Calculated properties

Formula & Case & Theory & Remark & Result \\
\hline
the reaction CH3CH(CH3)OH* → CH3CH(CH3)O* + H* on Si-terminated C49-TiSi2(021) (axes a < c < b) & - & harmonic transition-state theory on optB88-vdW//rev-vdW-DF2 & the same calculation in rev-vdW-DF2 missed its lab check on barriers & log10 of the forward rate coefficient in s⁻¹ at 200 °C 9.7; log10 of the forward rate coefficient in s⁻¹ at 300 °C 10.2; log10 of the forward rate coefficient in s⁻¹ at 400 °C 10.5; log10 of the site-normalized backward rate constant in s⁻¹ at unit coverages, 300 °C -3.1; base-10 logarithm of the reactive sticking coefficient at 300 °C -0.8 \\
CH$_{2}$CHCH$_{2}$* → CH$_{2}$CHCH* + H* on Mo(110) & - & harmonic transition-state theory on optB88-vdW//rev-vdW-DF2 & the same calculation in rev-vdW-DF2 missed its lab check on barriers & log10 of the forward rate coefficient in s⁻¹ at 200 °C 9.1; log10 of the forward rate coefficient in s⁻¹ at 300 °C 9.9; log10 of the forward rate coefficient in s⁻¹ at 400 °C 10.5; log10 of the site-normalized backward rate constant in s⁻¹ at unit coverages, 300 °C 5.9 \\
the reaction CH3C(O)C(CH)CH2* + O* → CH2C(CH)C(CH2)O* + OH* on Ru(10-11) & - & harmonic transition-state theory on RPBE//rev-vdW-DF2 & the barrier may be too low, as DFT didn't follow the whole path & log10 of the forward rate constant in s⁻¹ at 200 °C, per site at unit coverages 0.8; log10 of the forward rate constant in s⁻¹ at 300 °C, per site at unit coverages 2.9; log10 of the forward rate constant in s⁻¹ at 400 °C, per site at unit coverages 4.4; log10 of the site-normalized backward rate constant in s⁻¹ at unit coverages, 300 °C 6.9 \\
the reaction BH2OCH(CH2N(CH3)2)(CH3)* → dmap* + BH2* on Cu(111) & dmap: 1-dimethylamino-2-propoxide & harmonic transition-state theory on optB88-vdW//rev-vdW-DF2 & the same calculation in rev-vdW-DF2 missed its lab check on barriers & log10 of the forward rate coefficient in s⁻¹ at 200 °C 1.0; log10 of the forward rate coefficient in s⁻¹ at 300 °C 3.1; log10 of the forward rate coefficient in s⁻¹ at 400 °C 4.6; log10 of the site-normalized backward rate constant in s⁻¹ at unit coverages, 300 °C 9.9; base-10 logarithm of the reactive sticking coefficient at 300 °C -8.5 \\